DFT results

- Ta2Nb2Re3 in I4/mmm, (110) surface: PBEsol surface energy 3.21 J/m²